First-principles data

Crystal & System & Method & Remark & Energy of adsorption, negative when adsorption is favorable [eV] \\
\hline
AlEt3 adsorbed on fluorinated monoclinic HfO2(-111), with 18.3 F per nm² & coverage 0.76 per nm², intact & rev-vdW-DF2//r2SCAN+rVV10 & not checked against measurements; partly dissociated, with a bond stretched by over 18%; counts from the monomer, though the vapour can be largely dimers; the surface is metastable, as it has a lower form; a bond of the surface opens & -0.87 \\